Calculated properties

According to r2SCAN+U, CrMgP2O7 (C2) has an electrons per atom (filled shells, Cr 3d) of 4.4, a band centre from the valence band top (filled shells, Cr 3d) of -1.35 eV, an electrons per atom (filled shells, P 3p) of 0.9, a band centre from the valence band top (filled shells, P 3p) of -7.35 eV, an electrons per atom (filled shells, O 2p) of 4.9 and a band centre from the valence band top (filled shells, O 2p) of -5.17 eV.